Simulation summary

With ωB97M-V//r2SCAN+rVV10, we obtain for HfCl4 adsorbed on dried amorphous SiO2, with strained, exposed Si and 1.4 free OH per nm² (1.45 nm² cell) (remark: not checked against measurements; one patch of a glass that a learned potential made; the slab has a lower form) an adsorption energy for molecular (undissociated) adsorption, negative if favorable of -1.30 eV.